Computed values

Crystal	Space group	Theory	Result
tetragonal Au$_6$LiPd	I4/mmm	r²SCAN	ΔH$_f$ -0.20 eV per atom
monoclinic BiCu$_3$Se$_4$	C2/m	GGA-PBEsol	density of states N(E) averaged over approximately E$_F$ ± 0.2 eV 0.404 states/eV per atom